Calculations on Ti-site Zr in TiNb5 (C2/m, No. 12) (1-in-4 replacement) with r2SCAN+SOC yield an average DOS within approximately ±0.4 eV of the Fermi level of 1.397 states/eV per atom.
Calculations on a neutral Co vacancy in CoCu2Al4 (R-3m, No. 166) (28-atom supercell) with GGA-PBEsol yield an average DOS within approximately ±0.4 eV of the Fermi level of 0.478 states/eV per atom, a net spin magnetic moment per cell of 0.000 Bohr magnetons and a maximum site-projected spin moment of 0.000 Bohr magnetons.